| crystal | symmetry | functional | result |
|---|---|---|---|
| BiSBr | P2$_{1}$/m | HSE06+D3 | mean interlayer spacing ⟨d⟩ 6.205 Å |
| orthorhombic Cr$_{2}$B | - | r2SCAN | formation energy from the elements -0.22 eV per atom |